Calculated properties

a-Al2O3 on a-InGa3Zn2O8, interstitial O (charge -2; 0.8 Å into the amorphous InGa3Zn2O8 from the interface; nearest its centre are O at 0.0 Å, Al at 1.8 Å and Ga at 2.0 Å) in a stack / PBEsol on HSE06 geometries (remark: atoms' shifts narrowly missed their lab check; one small model of the interface; includes a wider rearrangement of the stack; atoms move off their sites) / defect-induced initial-state Al 2p core-level shift for one atom 1.8 Å from the defect center -0.21 eV / initial-state Ga 2p core-level shift (CLS) in binding energy due to the defect for a single atom at 2.0 Å from its centre (lower in value of 2 inequivalent sites there) -0.71 eV / defect-induced ΔE_B(Ga 2p) (initial state, one atom 2.0 Å from the defect center, higher of 2 distinct values there) -0.30 eV / defect-induced initial-state O 1s core-level shift for one atom 2.6 Å from the defect center -0.48 eV / defect-induced initial-state O 1s core-level shift for one atom 2.7 Å from the defect center -0.44 eV / initial-state O 1s core-level shift (CLS) in binding energy due to the defect for a single atom at 2.8 Å from its centre (lower in value of 2 inequivalent sites there) -0.34 eV